Relaxed structures from a DFT study of Ir on Ti's site in SrTiO3 (I4/mcm)

They can include metastable forms, forms that only their symmetry keeps from distorting, and reference structures, such as a clean host or a free molecule. Many lattices were held, and may come from another functional. Learned potentials proposed many of the starting structures, and made any amorphous part.

A supercell with the defect (1 Ir, 78 O, 26 Sr and 25 Ti atoms, charge -1), relaxed in r2SCAN:
130
Lattice="11.0356 -5.5178 0 8.2767 8.2767 3.913 -2.7588 2.759 11.7386" pbc="T T T"
Ir 0 -0.001 0.001
Sr 11.041 -2.752 1.964
O 8.276 -2.743 1.964
Sr 2.769 -0.002 1.958
O 5.504 -0.007 1.96
Sr 8.275 -0.004 1.96
O 11.025 -0.009 1.954
O 2.776 2.777 1.964
Sr 5.52 2.759 1.956
O 9.565 -4.224 3.931
Ti 8.277 -2.759 3.927
O 4.224 -1.47 3.925
O 9.744 -1.471 3.92
O 6.977 -1.295 3.92
O 12.499 -1.297 3.908
Ti 5.521 0.006 3.918
Ti 11.03 0.013 3.917
O 4.047 1.289 3.912
O 9.563 1.278 3.916
O 15.072 1.283 3.915
O 1.3 1.468 3.92
O 6.811 1.456 3.903
O 12.32 1.466 3.896
Ti 2.766 2.774 3.906
Ti 8.274 2.772 3.905
Ti 13.788 2.775 3.909
O 4.227 4.047 3.934
O 9.748 4.032 3.929
O 15.248 4.055 3.921
O 6.983 4.207 3.916
O 12.5 4.219 3.912
Ti 5.519 5.544 3.909
Ti 11.017 5.528 3.902
O 9.606 6.77 3.918
O 6.773 6.946 3.907
O 8.262 -2.76 5.869
Sr 11.034 -2.758 5.866
Sr 2.758 0.005 5.866
O 5.517 0.017 5.868
Sr 8.273 -0.002 5.871
O 11.051 0.009 5.863
Sr 13.793 0.003 5.866
O 13.792 2.75 5.867
O 2.752 2.761 5.877
Sr 5.52 2.763 5.865
O 8.269 2.75 5.873
Sr 11.036 2.76 5.87
Sr 16.545 2.771 5.875
O 5.518 5.511 5.883
Sr 8.273 5.516 5.87
O 11.056 5.509 5.881
Sr 13.797 5.519 5.867
O 8.269 8.269 5.923
Ti 8.27 -2.765 7.847
O 6.805 -1.457 7.815
O 9.575 -1.285 7.799
Ti 5.516 -0.005 7.832
Ti 11.031 -0.009 7.829
O 1.466 1.296 7.844
O 6.986 1.294 7.84
O 12.509 1.291 7.822
O 4.221 1.472 7.82
O 9.744 1.466 7.826
O 15.267 1.466 7.824
Ti 2.768 2.762 7.817
Ti 8.276 2.76 7.822
Ti 13.784 2.758 7.828
O 12.334 4.044 7.834
O 1.289 4.051 7.83
O 6.811 4.05 7.829
O 4.047 4.225 7.833
O 9.57 4.222 7.816
O 15.09 4.22 7.811
Ti 5.521 5.529 7.816
Ti 11.036 5.525 7.815
O 9.75 6.973 7.839
Ti 8.282 8.285 7.804
O 6.981 6.801 7.854
O 8.286 -2.752 9.73
Sr 2.758 0 9.782
O 5.498 0.008 9.774
Sr 8.281 0.002 9.779
O 11.037 0.005 9.771
Sr 0.008 2.749 9.774
O 2.763 2.767 9.788
Sr 5.517 2.758 9.779
O 8.287 2.767 9.783
Sr 11.034 2.755 9.784
O 13.803 2.755 9.778
Sr 2.759 5.516 9.783
O 5.505 5.508 9.792
Sr 8.28 5.52 9.778
O 11.038 5.5 9.788
Sr 13.796 5.514 9.783
Sr 5.518 8.279 9.783
O 8.293 8.275 9.786
O 9.782 -1.43 11.746
O 6.949 -1.252 11.735
Ti 5.537 -0.009 11.746
Ti 11.034 -0.026 11.737
O 4.055 1.298 11.743
O 9.572 1.31 11.739
O 1.307 1.461 11.734
O 6.806 1.486 11.726
O 12.328 1.469 11.72
Ti 2.766 2.744 11.736
Ti 8.28 2.748 11.74
Ti 13.786 2.747 11.74
O 15.256 4.048 11.734
O 1.482 4.233 11.74
O 6.993 4.239 11.739
O 12.508 4.227 11.743
Ti 5.523 5.507 11.727
Ti 11.031 5.514 11.728
O 4.056 6.813 11.747
O 9.579 6.81 11.735
O 6.812 6.988 11.735
O 12.332 6.986 11.731
Ti 8.276 8.28 11.722
O 6.991 9.74 11.723
O 4.235 4.051 11.76
O 9.745 4.06 11.753
O 13.778 2.738 13.69
Sr 11.034 2.76 13.692
O 5.53 5.526 13.701
Sr 8.278 5.523 13.688
O 11.052 5.523 13.695
Sr 13.786 5.522 13.691
Sr 5.512 8.272 13.684
O 8.28 8.259 13.691
